DFT results

Within r²SCAN with a full core hole, an O atom (neighbours Zn at 1.87 Å (which has 4 O), Ga at 1.93 Å (5 O), In at 2.09 Å (5 O)) in amorphous InGaZnO4 (cooled at 3 K/ps) (defect-free, quenched sample 5, 1 eV broadening, energy scale calibrated to ZnO's measured peak) (remark: such values missed their lab check; a learned potential made the glass) is found to have a leading-edge position of the O K-edge XAS at σ_abs = 0.25 Mb of 531.28 eV, a centroid energy of the O K-edge absorption spectrum between 528 and 548 eV of 538.87 eV, an O K-edge XAS peak position (1st of 4 peaks) of 534.7 eV, an O K-edge XAS peak position (peak 2 of 4) of 539.7 eV, a hν at O K-edge XAS peak 3 of 4 of 544.1 eV and a 4th peak energy in O K-XANES (of 4 peaks) of 546.3 eV.